Simulation summary

formula & space group & theory & formation energy [eV per atom] \\
\hline
La4O4(O2)F2 & Cmm2 & r²SCAN & -3.5 \\
SrNi$_2$Si$_2$ & I4/mmm, no. 139 & r²SCAN & -0.6 \\
Ni4Al5Si & P3m1 & r²SCAN & -0.6 \\
Li$_4$CrTiO$_6$ & C2, no. 5 & r²SCAN & -2.6 \\
Sc$_2$Au$_2$InBi & I$\bar{4}$2d, no. 122 & GGA-PBE & -0.6 \\
Rb$_2$AlS$_2$I & Cmmm, no. 65 & HSEsol & -1.5 \\
LiCa$_4$Ge$_2$Si & I4/mcm, no. 140 & r²SCAN & -0.6 \\
LiMnRuAs & Cmme, no. 67 & r²SCAN & -0.3 \\
SnBrCl & Pnma, no. 62 & HSEsol & -0.9 \\
Si2B2O7 & C2 & r²SCAN & -2.8 \\
manganese chromate & I$\bar{4}$, no. 82 & r²SCAN+U & -1.8 \\
CuTe$_2$I & P2$_1$/c, no. 14 & GGA-PBE & -0.1 \\